Calculated properties

reaction Rh(EtCp)(chd)* → Rh(chd)* + (EtCp)* on Rh(111) precovered with 1.3 (EtCp) per nm², 1.57 nm² cell, chd: 1,3-cyclohexadiene by harmonic transition-state theory on r2SCAN+rVV10//rev-vdW-DF2 (remark: the same calculation in rev-vdW-DF2 missed its lab check on clean surfaces' barriers; the path may rise further; only an estimate, as no saddle converged; the slab's lower magnetic state isn't used; may be too fast, as any rise to the separated fragments isn't counted) => lg(k_fwd/s⁻¹) at 200 °C 7.4, lg(k_fwd/s⁻¹) at 300 °C 8.3, lg(k_fwd/s⁻¹) at 400 °C 8.8
elementary step cyclo[CCCH2CH2CCHCH2CH2]* + O* -> cyclo[CCCH2CH2CCCH2CH2]* + OH* on the Ir(100) surface by harmonic transition-state theory on rev-vdW-DF2 (remark: this method missed its lab check on barriers) => log10 of the site-normalized forward rate constant in s⁻¹ at unit coverages, 200 °C 2.2, log10 of the site-normalized forward rate constant in s⁻¹ at unit coverages, 300 °C 4.1, log10 of the site-normalized forward rate constant in s⁻¹ at unit coverages, 400 °C 5.5, log10(k_rev/s⁻¹) at 300 °C, per site at unit coverages -0.9